KGd(CO3)F2 [Fddd], (011) surface
functional: r2SCAN
γ$_{surf}$: 0.3 J m-2

MgAu$_{14}$In [Amm2]
functional: r2SCAN
theoretical density: 16.88 g/cm^3
energy above the lowest-energy combination of other phases: 37 meV atom⁻¹
cohesion energy: 3.36 eV per atom
Fermi-level density of states: 0.29 per eV per atom